Computed values

* CdZnTe2 [P-4m2], neutral Zn vacancy, 32-atom cell: DFT-LDA computed largest eigenvalue gap in the neighborhood of the Fermi level 0.935 eV, computed HOMO-LUMO energy gap ΔEHL 0.000 eV